Computed values

LAK on r2SCAN geometries predicts that a Ga atom (bonded to 4 O; 2.64 Å from the defect) at interstitial H (charge +1; as a hydroxyl; nearest metals Zn at 2.4 Å, Zn at 2.5 Å, Ga at 2.6 Å, Zn at 2.7 Å and Ga at 3.4 Å) in non-crystalline Ga-Zn oxide of metal composition Ga:Zn = 1:2 (remark: such values missed their lab check; a learned potential made the glass; includes a lasting rearrangement of the glass; the sign means little, as η is near 1) has a nuclear quadrupole coupling constant C_Q of ⁷¹Ga of -7.5 MHz.
HSE06 on r2SCAN geometries gives a Ga atom (bonded to 4 O; 3.59 Å from the defect) at an O vacancy (charge 0; the missing O was bonded to 1 In and 2 Ga; nearest metals Ga at 1.4 Å, Ga at 1.5 Å, In at 3.3 Å, In at 3.4 Å and Ga at 3.5 Å) in amorphous multicomponent oxide with In, Ga and Zn cations in a mole ratio of 1:2:1 (remark: such values missed their lab check; a learned potential made the glass; includes a lasting rearrangement of the glass) a nuclear quadrupole coupling constant C_Q of ⁷¹Ga of 23.3 MHz.
HSE06 on r2SCAN geometries predicts that a Ga atom (bonded to 4 O; 3.67 Å from the defect) at an O vacancy holding one H (charge -1; as H on metal; the missing O was bonded to 1 In, 2 Ga and 1 Zn; nearest metals Zn at 1.9 Å, Ga at 1.9 Å, In at 2.5 Å, Ga at 2.9 Å and Ga at 3.1 Å) in glassy InGaZnO4 (remark: such values missed their lab check; a learned potential made the glass; it may ionize in a larger cell; metals trap two of the electrons, and in HSE06 such forms are almost never as stable as charge +1; includes a lasting rearrangement of the glass) has a nuclear quadrupole coupling constant C_Q of ⁷¹Ga of 16.6 MHz.
HSE06 on r2SCAN geometries gives a Ga atom (bonded to 5 O; 4.00 Å from the defect) at interstitial H (charge -1; as a hydroxyl; nearest metals Ga at 2.4 Å, Zn at 2.7 Å, Ga at 2.7 Å, Ga at 3.0 Å and Zn at 3.1 Å) in amorphous Ga-Zn oxide (Ga:Zn = 2:1) (remark: such values missed their lab check; a learned potential made the glass; metals trap two of the electrons) a nuclear quadrupole coupling constant C_Q of ⁷¹Ga of 29.8 MHz.
r²SCAN predicts that a Ga atom (bonded to 4 O; 3.86 Å from the defect) at interstitial H (charge -1; as H on metal; nearest metals Ga at 1.5 Å, In at 2.5 Å, Ga at 2.8 Å, Ga at 2.9 Å and Ga at 3.2 Å) in non-crystalline In-Ga oxide of metal composition In:Ga = 1:5 (remark: such values missed their lab check; a learned potential made the glass; usually not the lowest form at this charge) has a nuclear quadrupole coupling constant C_Q of ⁷¹Ga of -22.0 MHz and an electric-field-gradient (EFG) asymmetry η of 0.89.
HSE06 on r2SCAN geometries predicts that a Ga atom (neighbours O at 1.82, 1.82, 1.85, 2.10 and 2.19 Å; nearest metal Ga at 2.94 Å; 2.52 Å from the defect) at interstitial H (charge +1; as a hydroxyl; nearest metals Ga at 2.5 Å, Ga at 2.5 Å, Ga at 2.6 Å, Ga at 2.8 Å and Ga at 2.8 Å) in glassy Ga2O3 (remark: such values missed their lab check; a learned potential made the glass) has a nuclear quadrupole coupling constant C_Q of ⁷¹Ga of 30.5 MHz and an electric-field-gradient (EFG) asymmetry η of 0.55.
r2SCAN with semicore states gives a Ga atom (bonded to 4 O at 1.83 to 1.87 Å) (the 3rd highest in coupling of 3 such) in non-crystalline Ga-Zn oxide of metal composition Ga:Zn = 5:1 (undefected host, quenched structure no. 7) (remark: such values missed their lab check; a learned potential made the glass) a nuclear quadrupole coupling constant C_Q of ⁷¹Ga of -12.5 MHz.
LAK on r2SCAN geometries gives a Ga atom (bonded to 4 O; to 5 O without the defect; 2.38 Å from the defect) at an O vacancy holding one H (charge +1; as H on metal; the missing O was bonded to 3 In and 1 Ga; nearest metals In at 2.1 Å, In at 2.3 Å, In at 2.3 Å, Ga at 2.4 Å and Ga at 3.7 Å) in amorphous multicomponent oxide with In, Ga and Zn cations in a mole ratio of 3:2:1 (remark: such values missed their lab check; a learned potential made the glass) a nuclear quadrupole coupling constant C_Q of ⁷¹Ga of 20.3 MHz.